Compound & Symmetry & Case & Functional & Result \\
\hline
Fe9PtPd2 & P4/mmm & - & MACE-MPA-0 (machine-learned potential) & elastic stiffness constant C44 82.76 GPa; Voigt-Reuss-Hill Poisson ratio ν_VRH 0.370 \\
Ta2Si4C5 & R-3m & at 3 GPa & r2SCAN meta-GGA & electronic density of states near the Fermi level (within about 0.4 eV) 0.165 states/eV per atom \\